Calculated properties

Crystal, Symmetry, Functional, Remark, CBM effective mass [m₀]
Rb2NbO3F, I4mm, r²SCAN+D3(BJ), doubtful, 0.46
LiHfZrN3, C2/m, r²SCAN, doubtful, 0.65